Computed values

r2SCAN with HSE06 band edges gives TiN on AlN(10-10) (remark: this method failed its lab check) an electron barrier of 2.83 eV and a hole barrier of 2.78 eV.
r2SCAN+rVV10 gives a Ga₂Se₃(010)/Ho₂O₃(110) junction a work of separation of 1.46 J/m², a shortest distance across of 1.86 Å and an interface dipole of 2.46 eV.
r2SCAN+rVV10 with HSE06 band edges gives monolayer WTe₂ stacked on monolayer WSTe (remark: this method failed a lab check: barrier for holes) a hole barrier from the lower sheet into the upper of 0.075 eV.
r2SCAN+rVV10 with HSE06 band edges predicts that Y₃Al₅O₁₂(110) with a Cu₃TaTe₄(110) overlayer has a valence offset (film less substrate) of 2.60 eV and a conduction offset (film less substrate) of -2.01 eV.
DFT-r2SCAN predicts that the interface between a-Ga₂O₃ and InGaAs₂ (remark: a learned potential made the glass; this method failed its lab check) has an insulator density of 4.987 g/cm³ and an insulator's optical permittivity of 3.396.
r2SCAN+rVV10 predicts that a bcc W(111)/SnS(100) junction has a shortest distance across of 2.44 Å and an interface dipole of 0.37 eV.
r2SCAN with HSE06 band edges predicts that a-Al₂O₃ with an AlMo metal gate (remark: a learned potential made the glass; doubtful) has a hole barrier of 4.657 eV.
a dielectric-dependent hybrid + spin-orbit coupling predicts that La0.5Y0.5ScO3/Ba0.5Pb0.5TiO3 on SrZr0.25Ti0.75O3(001) (remark: this method failed a lab check: barrier for electrons) has an electron barrier from the first layer into the second of -2.891 eV.